compound  space group  case  method  remark  result  experimental value
(110) tetragonal Fe3RhCo2 surface  P4/mmm, no. 123  8.1 Å film  HSE06  -  total magnetic moment per atom 2.35 μB/atom  -
tetragonal LaMo2Si2C  P4/mmm, no. 123  nitrogen substitutional on carbon, 25% N  r2SCAN+SOC  -  DOS near EF (about ±0.4 eV) 0.479 states/eV per atom  -
tetragonal K3InBr4  I4/mmm, no. 139  -  r2SCAN  -  average electron effective mass 0.42 mₑ  -
CaO (calcium oxide)  -  strontium substitutional on calcium, 1 in 27  MACE-MPA-0+D3(BJ) (machine-learned potential)  -  substitution energy E_sub 0.82 eV  -
(0001) trigonal Ti2V4W3 surface  P-3m1, no. 164  8.0 Å film  r2SCAN  doubtful: a missing or small moment may come from starting with too little spin, or none  surface energy 3.07 J/m²  -
monoclinic In2Si2O7 (indium disilicate)  C2/m, no. 12  hydrogen substitutional on oxygen (site 3 of 3), 1 in 28  HSE06  -  calculated largest spacing between adjacent energy levels near the Fermi level 4.404 eV; calculated energy gap between occupied and unoccupied states 0.000 eV  -
SrPd2Al  Pmmn  -  PBEsol  -  average volume per atom 21.5 Å³ per atom  -
orthorhombic Sn (tin)  Cmcm, no. 63  -  r2SCAN  -  Debye temperature ΘD from the average sound velocity 194.9 K  Sn (phase not stated): Debye temperature = 195 K (0 K, calorimetric, low-temperature limit)
half-Heusler TaCoSn  F-43m, no. 216  lead substitutional on tin, 1 in 8  HSE06  -  calculated largest spacing between adjacent energy levels near the Fermi level 1.483 eV; calculated energy gap between occupied and unoccupied states 1.483 eV  -
Pt2B  -  (010) slab, about 8 Å thick, with Au for the outermost Pt  HSE06  -  work function φ 4.66 eV  -
hexagonal YPt6B2  P6/mmm, no. 191  neutral vacant boron site, 54-atom cell  PBEsol  -  DOS near EF (about ±0.4 eV) 0.335 states/eV per atom  -
hexagonal BaCuAs  P63/mmc, no. 194  -  r2SCAN  -  DOS near EF (about ±0.4 eV) 0.120 states/eV per atom  -
monoclinic Nb2W8Mo  C2/m, no. 12  -  HSE12  -  DOS near EF (about ±0.4 eV) 0.293 states/eV per atom  -
hexagonal LaRh3Ga2  P6/mmm, no. 191  neutral vacant lanthanum site, 36-atom cell  PBEsol  -  DOS near EF (about ±0.4 eV) 0.502 states/eV per atom  -
(010) orthorhombic SrAg2GaSn surface  Imm2, no. 44  4.5 Å film  r2SCAN  -  work function φ 3.57 eV  -
ZnInGa3  P1  Cd substituting for Zn, 1 in 5  PBEsol  -  substitution energy E_sub 0.18 eV  -
(100) tetragonal BaMnP surface  P4/nmm, no. 129  9.4 Å film  PBEsol  -  work function φ 2.75 eV  -
monoclinic Ga2AlBAs4  Cm, no. 8  -  PBEsol  -  calculated energy gap 0.48 eV  -
(110) cubic ScAgZn2 surface  Fm-3m, no. 225  13.5 Å film  LDA  -  work function φ 4.21 eV  -
HfTi7C2N2  Pmm2  -  r2SCAN  -  DOS near EF (about ±0.4 eV) 0.528 states/eV per atom  -
tetragonal CsKPdH2  I4mm, no. 107  neutral potassium on the cesium site, 25-atom cell, from the pure elements  vdW-DF-C09  -  defect formation enthalpy ΔHf 0.04 eV  -
PdAu2Sn2  C2/c  neutral Pd interstitial, 30-atom cell  HSE12s  -  DOS near EF (about ±0.4 eV) 0.302 states/eV per atom  -
hexagonal Ti6NiAl2  P-62m, no. 189  neutral vacant titanium site (14-fold site), 27-atom cell  r2SCAN  -  displacement d_max of the most displaced host atom 0.123 Å  -
tetragonal CoPtNi2  P4/mmm, no. 123  -  MS1  -  DOS near EF (about ±0.4 eV) 1.096 states/eV per atom; spin polarization near EF -70.65 %; largest on-site spin moment 2.056 μB  -
VPd7  I4/mmm  -  MEAM (force field)  -  average volume per atom 14.6 Å³ per atom  -
orthorhombic In4NP2As  Amm2, no. 38  neutral phosphorus on the nitrogen site, 32-atom cell  HSE06  -  calculated energy gap between occupied and unoccupied states 0.043 eV  -
Zr2Ge  -  (100) slab, about 8 Å thick, with Sn for the outermost Ge  GAM  -  DOS near EF (about ±0.2 eV) 1.173 states/eV per atom  -
tetragonal Au2Cu2Sn  P4/mbm, no. 127  neutral vacant gold site, 30-atom cell  optB86b-vdW  -  DOS near EF (about ±0.4 eV) 0.286 states/eV per atom  -
tetragonal ordered Mg0.8Zn0.2Rh  P4/mmm, no. 123  neutral vacant magnesium site (8-fold site), 40-atom cell  HISS  -  DOS near EF (about ±0.4 eV) 0.358 states/eV per atom  -
SnSi10C  Pm  P substituting for Si (site 10 of 10), 1 in 40  LDA  -  calculated energy gap between occupied and unoccupied states 0.000 eV  -
rhombohedral Pt3Ni4  R3m, no. 160  -  r2SCAN  -  ΔHf -0.03 eV/atom  -
Hf3Zr3C4N2  P-3m1  neutral Zr vacancy (next to 3 C and 3 N), 36-atom cell  r2SCAN+D3(BJ)-ATM  -  DOS near EF (about ±0.4 eV) 0.138 states/eV per atom  -